Simulation summary

Q: What does HSE06 hybrid DFT give for monoclinic NaTiSe$_{4}$ in P2$_{1}$/c?
A: The shortest Na–neighbor distance in the first coordination shell is 2.979 Å and the maximum first-shell Na–neighbour separation r$_{max}$ is 3.677 Å.

Task: estimate the r2SCAN meta-GGA result for monoclinic sodium nickel dioxide.
Answer: shortest Na–neighbor distance in the first coordination shell 2.304 Å and maximum first-shell Na–neighbour separation r$_{max}$ 2.341 Å

Q: What does r2SCAN meta-GGA give for monoclinic Na$_{2}$LiCa$_{6}$N$_{3}$Se$_{3}$ in C2/m (+3% biaxial strain parallel to (100)) (remark: doubtful: the differences between the cells may be largely numerical noise or rounding)?
A: The shortest Na–neighbor distance in the first coordination shell is 2.287 Å and the maximum first-shell Na–neighbour separation r$_{max}$ is 2.343 Å.